DFT results

PBEsol predicts that Hg3S2Se [R3m, no. 160] has a volume of 26.5 Å³/atom.

PBEsol gives Ag2S3SeSnSr [P1, no. 1] a volume of 23.8 Å³/atom.

PBEsol gives MoRu5 [Cmmm, no. 65] (at a pressure of 3 GPa) a volume of 13.6 Å³/atom.

rev-vdW-DF2 gives GePS [C2/m, no. 12] a volume of 22.1 Å³/atom.